DFT results

θ-TaN(0001), with a full layer of NH in the places of the next N versus methylated amorphous SiO2 (a model of SiOCH), with 2.8 Si-CH3 and 1.4 OH per nm², initial uptake of bis(ethylcyclopentadienyl)ruthenium with no inhibitor, precursor at 10 Pa by transition-state theory on optB88-vdW//r²SCAN+rVV10 (no better than guessing on published processes) (remark: r2SCAN+rVV10 missed its lab check on sticking probabilities; first steps on ideal surfaces, not a film's selectivity; one patch of a glass that a learned potential made; the slab may have a lower form; this approach missed its lab check on selectivity; uptake on SiOCH may be too high) => log10 of the uptake rate on NH-covered TaN over that on SiOCH (250 °C) -8.9, log10 of the uptake rate on NH-covered TaN over that on SiOCH (350 °C) -8.1